1. Ba4 Ga6 O12 S1 [I$\bar{4}$3m]: PBEsol CBM effective mass 0.41 m_0
2. C$_{14}$H$_9$I [Pnma], pressurized to 3 GPa: rVV10 (remark: doubtful) CBM effective mass 0.97 m_0